Compound  Space group  Case  Method  Remark  Result
Ag3InSnBi  R3, No. 146  -  PBEsol  -  average DOS within approximately ±0.2 eV of the Fermi level 0.362 states/eV per atom
Ba2Cu2MnO2Se2  I4/mmm  -  MS1  -  average DOS within approximately ±0.2 eV of the Fermi level 0.246 states/eV per atom; spin polarization near the Fermi level -78.22 %; highest spin magnetic moment among all atomic sites 4.028 μB
IrNi3Ge2Si2  Pm  +2.4% uniaxial strain along [001]  WC  -  average DOS within approximately ±0.2 eV of the Fermi level 0.298 states/eV per atom
CoPd5  Cmmm  -  PBEsol+SOC  -  average DOS within approximately ±0.2 eV of the Fermi level 1.415 states/eV per atom; highest spin magnetic moment among all atomic sites 2.094 μB; maximum absolute site-resolved orbital moment m_orb 0.123 μB
TiMo3  Fm-3m, No. 225  +3% (111) biaxial strain  PBEsol  -  average DOS within approximately ±0.2 eV of the Fermi level 0.804 states/eV per atom; average Fermi velocity 5.516 10⁵ m/s; strain energy per atom 24.08 meV per atom; mean biaxial stress (tension positive) 8.874 GPa
Sc5Ni  C2/m, No. 12  pressurized to 8 GPa  r²SCAN  -  average DOS within approximately ±0.2 eV of the Fermi level 1.103 states/eV per atom
Pd2Ag  I4/mmm, No. 139  -  LDA  -  average DOS within approximately ±0.2 eV of the Fermi level 1.155 states/eV per atom; average Fermi velocity 3.080 10⁵ m/s
AsS2  P-3m1, No. 164  -  rev-vdW-DF2  -  average DOS within approximately ±0.2 eV of the Fermi level 0.474 states/eV per atom; average Fermi velocity 4.730 10⁵ m/s; isotropic shear modulus μ (Hill approximation) 17.62 GPa; isotropic Young's modulus in the Voigt–Reuss–Hill (VRH) scheme 46.00 GPa; relative total energy (P21 phase taken as zero) 108.7 meV per atom; Voigt-Reuss-Hill Poisson ratio ν_VRH 0.305
V6Zn2N  P4/mmm, No. 123  lattice parameters set to Ni6Zn2N values  optB86b-vdW  -  average DOS within approximately ±0.2 eV of the Fermi level 0.764 states/eV per atom
V2GaC  R-3m  -  PBEsol+SOC  -  average DOS within approximately ±0.2 eV of the Fermi level 0.615 states/eV per atom; average Fermi velocity 3.166 10⁵ m/s
Y3IrAl3SnGe  P-6, No. 174  uniaxial strain ε = -0.75% along [11-20]  r²SCAN  -  average DOS within approximately ±0.2 eV of the Fermi level 0.246 states/eV per atom; strain energy per atom 0.472 meV per atom; applied uniaxial stress (σ > 0 for tension) -0.973 GPa
Mg5Zr4  I4/mmm, No. 139  +1% (110) biaxial strain  r²SCAN+D3(BJ)  -  average DOS within approximately ±0.2 eV of the Fermi level 0.603 states/eV per atom; strain energy per atom 1.275 meV per atom; mean biaxial stress (tension positive) 0.913 GPa
CoPtPd2Si5  P3m1, No. 156  -  HSE06  -  average DOS within approximately ±0.2 eV of the Fermi level 0.272 states/eV per atom
C15 PuNi2  Fd-3m  -  PBEsol+SOC  doubtful: the run may have ended in a false, metastable or unconverged electronic or spin state  average DOS within approximately ±0.2 eV of the Fermi level 3.105 states/eV per atom; highest spin magnetic moment among all atomic sites 0.017 μB
Ca2IrBiO6  R-3  -  LDA  -  average DOS within approximately ±0.2 eV of the Fermi level 0.593 states/eV per atom
Zr4RhFe  I422, No. 97  -  r²SCAN  -  average DOS within approximately ±0.2 eV of the Fermi level 0.875 states/eV per atom
Hf3Ti2In3  Immm  +1.2% shear strain between [001] and [100]  HSE06  -  average DOS within approximately ±0.2 eV of the Fermi level 0.530 states/eV per atom; strain energy per atom 0.686 meV per atom; shear stress 0.901 GPa
LaFeC2  Cc  -  r²SCAN+rVV10  -  average DOS within approximately ±0.2 eV of the Fermi level 0.395 states/eV per atom; spin polarization near the Fermi level -30.10 %; highest spin magnetic moment among all atomic sites 1.655 μB
Rh5Pt4  I4/mmm, No. 139  -  N12  -  average DOS within approximately ±0.2 eV of the Fermi level 1.865 states/eV per atom
ZrAu2Al  Fm-3m, No. 225  -  TM  -  average DOS within approximately ±0.2 eV of the Fermi level 0.349 states/eV per atom
ordered Pd4Te0.5Se0.5  C2, No. 5  -1% (001) biaxial strain  r²SCAN  -  average DOS within approximately ±0.2 eV of the Fermi level 0.652 states/eV per atom; strain energy per atom 0.508 meV per atom; mean biaxial stress (tension positive) -0.588 GPa
FeTi2S4  C2/m, No. 12  pressurized to 2 GPa  optB88-vdW  -  average DOS within approximately ±0.2 eV of the Fermi level 0.543 states/eV per atom
Cu2Au3Ge  Cmmm, No. 65  lattice parameters set to Cu2Au3Sn values  HSE06  -  average DOS within approximately ±0.2 eV of the Fermi level 0.239 states/eV per atom
Nb3Cr2  I4/mmm  -  PBEsol  -  average DOS within approximately ±0.2 eV of the Fermi level 0.975 states/eV per atom